First-principles data

PBEsol gives trigonal CrTiNbN$_{3}$ (P3m1) (under biaxial strain of -2% in the (0001) plane) a magnetization M of 0.37 Bohr magnetons per atom. HSE06 predicts that cubic lead zirconate (Pm$\bar{3}$m) has a theoretical band-gap energy of 3.49 eV. PBE gives MnFeCoNi (P2/m) (-2.25% biaxial strain in the (001) plane) a density of states within about 0.2 eV of the Fermi energy of 1.515 states/eV per atom, a Fermi-surface average of v$_{F}$ of 2.250 10⁵ m/s, a degree of spin polarisation around E$_{F}$ of 8.65 %, a highest spin moment of any atom of 1.924 μB and a mean biaxial stress (tension positive) of -8.608 GPa. r2SCAN predicts that orthorhombic Sn$_{2}$Zr$_{3}$CGe$_{4}$ (Imm2) has a ρ of 5.249 g cm⁻³, an average distance from each atom to its closest neighbor of 2.516 Å, a lattice parameter along the a axis of 4.138 Å, a unit cell dimension b of 4.144 Å, a length of lattice vector c of 30.02 Å and an average Zr-site bond length (first coordination sphere) of 2.560 Å. PBE+D3(BJ) predicts that HfPtS4 (P2/m) (-4.5% uniaxial strain along [001]) has a cell volume per atom of 19.2 Å3/atom. LDA predicts that PdCo2IrGe2 (P-6m2) has a magnetization M of 0.28 Bohr magnetons per atom. PBEsol predicts that a 2D sheet of GeBiScTe$_{4}$ (remark: doubtful) has an ionization potential of 5.69 eV. PBE predicts that tetragonal lithium nitride hydride (I4$_{1}$/a) has an electron effective mass of 0.48 mₑ.